## ordered NiGe0.5Si0.5 (Pmn21, #31)
PBEsol results
E_form: -0.47 eV/atom

## W3PN2 (R32, #155)
RPA@r2SCAN results
E_form: 0.08 eV/atom

## ZrWSiGe (Pmm2, #25)
HSE06 results
remark: doubtful: it includes the strain energy of another functional's geometry
E_form: -0.16 eV/atom

## BiAlSe (P21/m, #11)
r2SCAN+D3(BJ) results
E_form: -0.50 eV/atom